When the Be$_\text{Fe}$ defect in L12 FeNi$_{3}$ (1 of 8 replaced) is calculated with AM05 (remark: doubtful: it includes the strain energy of another functional's geometry), the ΔE$_{sub}$ is -0.50 eV.